- zeta-niobia, As substituting for O (AsO), occupying 8f with 2 Nb neighbours at an average 1.94 Å: DFT (r2SCAN) arsenic Bader net charge at a total defect charge of +7 2.93 e
- fifth transition state in the aqueous cleavage of the Si-O bond of SiF3-OAl(OH)2(H2O) (a cluster model of a silicate of Al) by H3PO4, 3 further explicit waters, etchant at 1 mol/L, associative path; at this point: Si-O breaks and H transfer: ωB97M-V/SMD//B3LYP-D4 Wiberg bond index (WBI) for the Si-O bond to the departing group 0.06, partial charge on the central Si from IAO population analysis 1.99 e, partial charge on the leaving oxygen from intrinsic atomic orbital analysis -0.80 e